Calculated properties

## AgI₄Mn (I4̄)
r²SCAN+U+rVV10 results
states at the Fermi level per eV per atom of its element (Ag 4d): 0.41
states at the Fermi level per eV per atom of its element (Mn 3d): 0.15
states at the Fermi level per eV per atom of its element (I 5p): 0.87

## KO₈Se₂Tb (P3̄)
r²SCAN shifted to the HSE06 gap results
remark: 4f levels left out
onset of direct absorption at 1 per μm: 6.58 eV
calculated onset above band gap: 0.53 eV
onset of direct absorption at 10 per μm: 7.08 eV
direct absorption at 589 nm: 0.00 per μm
efficiency of an ideal solar cell 0.5 μm thick by direct absorption: 0.0 %

## C24H20Cl2O2 (P-1)
r²SCAN+rVV10 results
mean Bader charge (C): 0.07 e
mean Bader charge (H): 0.05 e
mean Bader charge (O): -1.18 e
mean Bader charge (Cl): -0.23 e

## sillimanite (Al₂O₅Si)
r2SCAN meta-GGA results
electrons per atom (filled shells, Al 3p): 0.7
band centre from the valence band top (filled shells, Al 3p): -3.92 eV
electrons per atom (filled shells, Si 3p): 0.9
band centre from the valence band top (filled shells, Si 3p): -4.60 eV
electrons per atom (filled shells, O 2p): 5.2
band centre from the valence band top (filled shells, O 2p): -2.86 eV

## Au₈Ca₃Sn (R3m)
r2SCAN meta-GGA results
volume: 21.0 Å³ per atom

## thortveitite-type Cd2As2O7 (C2/m)
r2SCAN meta-GGA results
elastic constant (C46): 4.0 GPa

## C₁₀H₁₀ClNO (P2₁)
r²SCAN+rVV10 results
elastic constant (C11): 14.8 GPa
elastic constant (C12): 10.9 GPa
elastic constant (C13): 15.0 GPa
elastic constant (C22): 19.1 GPa
elastic constant (C23): 11.4 GPa
elastic constant (C33): 18.1 GPa

## Br₈InNpPb₂ (P2/m)
r²SCAN+rVV10 shifted to the HSE06 gap results
refractive index at long wavelengths: 2.04
electronic permittivity: 4.15
refractive index at 589 nm: 2.12
birefringence at long wavelengths: 0.058
birefringence at 589 nm: 0.064
Abbe number: 17

## Ba₃Bi₂CaO₉ (P3̄m1)
r2SCAN meta-GGA results
hole mass (in the ab plane): 2.2 m_e
hole mass (along c): 2.5 m_e

## AlIrSc (Pnma)
r2SCAN meta-GGA results
shear modulus: 39.5 GPa
Young's modulus: 108 GPa
Poisson ratio: 0.37
density: 8.53 g/cm³
hydrostatic bulk modulus: 134 GPa
universal anisotropy index: 0.90

## CuNaSTe₂Zr (C2/m)
r2SCAN meta-GGA results
plasma frequency: 0.80 eV
rms Fermi velocity: 2.30 ×10⁵ m/s
resistivity times mean free path: 213 ×10⁻¹⁶ Ω m²
lowest plasma frequency: 0.19 eV
highest plasma frequency: 1.31 eV
resistivity times mean free path along best axis: 81.8 ×10⁻¹⁶ Ω m²

## Ag₅Ba₆Zn (Cmmm)
r2SCAN meta-GGA results
reflectance (450 nm): 51 %
reflectance (550 nm): 34 %
reflectance (633 nm): 25 %
reflectance (650 nm): 26 %